DFT results

| Compound | Space group | Functional | Remark | Enthalpy of mixing ΔH_mix from the C2/m end members CaPb2Br6 and CaPb2Cl6 [meV atom⁻¹] |
|---|---|---|---|---|
| CaPb2Br2Cl4 | Cm | HSE06 | doubtful: it includes the strain energy of another functional's geometry | -1.231 |